Calculations on a (10-10)-oriented phenacite-type germanium nitride surface (13.9 Å thin film) with LAK yield a conduction band minimum below the vacuum level of 5.1 eV.

With r²SCAN, we obtain for a Hf-on-Mo substitution (Hf<sub>Mo</sub>) (next to 9 Ge) in TaMo<sub>3</sub>Ge<sub>7</sub>Si in Pm, monoclinic (on 1 of 6 sublattice sites) a substitution energy E<sub>sub</sub> of 0.0 eV.

With GGA-PBEsol, we obtain for a S-on-P substitution (S<sub>P</sub>) (next to 3 Ta and 3 W) in TaW<sub>2</sub>MoP<sub>4</sub> in P-6m2, hexagonal (on 1 of 16 sublattice sites) an electronic DOS in a window of about ±0.4 eV centered on the Fermi energy of 0.404 states/eV per atom.

With HISS, we obtain for a (10-10)-oriented Sc<sub>3</sub>Zn<sub>4</sub>Si<sub>2</sub> surface in P-62m, hexagonal (11.1 Å thin film) a theoretical band gap of 0.0 eV.